Compound & Method & Valence offset (film less substrate) [eV] & Conduction offset (film less substrate) [eV] \\
\hline
cubic LiCl(100) on trigonal PtS2(0001) & r²SCAN+rVV10 with HSE06 band edges & -1.99 & 4.70 \\
cubic BaZrO3(100) on orthorhombic Sr2Nb2O7(010) & r²SCAN+rVV10 with HSE06 band edges & 1.19 & 1.81 \\
trigonal SrSb2O6(11-20) on trigonal Mg4Ta2O9(0001) & r²SCAN+rVV10 with HSE06 band edges & -1.12 & -2.15 \\
Fm-3m NaCl(100) on Pm-3m KZnF3(100), fit 3 & r²SCAN+rVV10 with HSE06 band edges & 0.0812 & 0.389 \\
monoclinic ZnWO4(010) on monoclinic Ag2SiS3(001) & r²SCAN+rVV10 with HSE06 band edges & -2.01 & -0.165 \\
hexagonal WSe2(0001) on tetragonal BaWO4(001) & r²SCAN+rVV10 with HSE06 band edges & 2.93 & -1.87 \\
cubic SrSe(100) on orthorhombic Rb2PtS2(001), lattice match 2 & r²SCAN+rVV10 with HSE06 band edges & -2.01 & -1.48 \\
antifluorite Mg2Si(110) on rhombohedral NaScO2(10-14) & r²SCAN+rVV10 with HSE06 band edges & 4.11 & -1.14 \\